DFT results

* Zr6InBi (space group Pm-3): PET-MAD-S 1.6 (machine-learned potential) incompressibility 92 GPa
* AlGa$_{2}$B$_{2}$As$_{5}$ (space group Imm2): MACE-MPA-0 (machine-learned potential) incompressibility 71 GPa
* WNb$_{3}$ (space group Immm): HSE06 incompressibility 211 GPa
* MgCu$_{3}$ (space group Pm$\bar{3}$m), on the lattice of Cu3Ag: r2SCAN incompressibility 110 GPa
* IrMnHfGe (space group F$\bar{4}$3m): PBEsol incompressibility 225 GPa
* Al$_{3}$Ti$_{4}$ (space group P6/mmm): HSE06 incompressibility 125 GPa
* GaLa$_{2}$O$_{2}$ (space group I4/mmm): MACE-MPA-0 (machine-learned potential) incompressibility 49 GPa
* ordered Ge$_{0.5}$Si$_{2}$Sn$_{0.5}$C$_{2}$ (space group I$\bar{4}$): PET-OMat-S (machine-learned potential) incompressibility 153 GPa
* RuHfI$_{6}$ (space group P$\bar{3}$1m): LDA incompressibility 20 GPa
* Zn$_{3}$BeMgSe$_{5}$ (space group Imm2): PET-MAD-S 1.6 (machine-learned potential) incompressibility 60 GPa
* AgCr$_{2}$N (space group Pmmn): PET-OMat-S (machine-learned potential) (remark: not the ground state) incompressibility 101 GPa
* Co$_{3}$FeSc$_{2}$ (space group R$\bar{3}$m): r2SCAN incompressibility 138 GPa